{"formula": "SnSi4Ge2C", "sg": "Cm", "xc": "r²SCAN", "density ρ [g/cm³]": 4.199, "mean nearest-neighbor separation [Å]": 2.189, "cell parameter a [Å]": 12.45, "cell parameter along the b axis [Å]": 3.738, "lattice parameter c [Å]": 6.696, "interaxial angle β in the conventional cell [°]": 99.81}
{"formula": "mercuric oxide (HgO)", "sg": "I4/m", "xc": "r²SCAN", "density ρ [g/cm³]": 9.095, "mean nearest-neighbor separation [Å]": 2.036, "cell parameter a [Å]": 9.140, "lattice parameter c [Å]": 3.787, "⟨dNN⟩ (Hg site, 4-fold coordination) [Å]": 2.304, "expt.": "HgO (Pnma): density 11.14 g/cm³ (293 K, red form)"}
{"formula": "YLa3Sb2Se2", "sg": "Pm", "xc": "r²SCAN", "density ρ [g/cm³]": 6.153, "mean nearest-neighbor separation [Å]": 3.073, "cell parameter a [Å]": 7.623, "cell parameter along the b axis [Å]": 4.435, "lattice parameter c [Å]": 7.685, "interaxial angle β in the conventional cell [°]": 109.6}
{"formula": "Zn2Pt2Rh2VNb", "sg": "C222", "xc": "r²SCAN", "density ρ [g/cm³]": 12.55, "mean nearest-neighbor separation [Å]": 2.692, "cell parameter a [Å]": 5.596, "cell parameter along the b axis [Å]": 7.347, "lattice parameter c [Å]": 5.602, "average distance from Nb to its 12 nearest neighbors [Å]": 2.743}